First-principles data

| compound | symmetry | case | method | remark | result |
|---|---|---|---|---|---|
| beta-Si3N4 | P63/m | P on N's site, 6h N site, neutral, P relaxed off the site | HSE06 | its small supercell probably lowers the symmetry | distance from P to Si (the nearest Si among the neighbors of P and of its starting site) 2.09 Å; stretching force constant between P and Si (the nearest Si among the neighbors of P and of its starting site) 17.9 eV/Å²; distance from P to Si (the 2nd to 3rd nearest Si among the neighbors of P and of its starting site) 2.10 Å; stretching force constant between P and Si (the 2nd to 3rd nearest Si among the neighbors of P and of its starting site) 16.9 eV/Å² |
| zinc-blende GeSi | F-43m | interstitial P, ordered model, charge +1 | HSE06 | from a small supercell, whose images affect the defect strongly | distance from P to Si (the 3 nearest Si) 2.36 Å; distance from P to Ge (the 3 nearest Ge) 2.49 Å |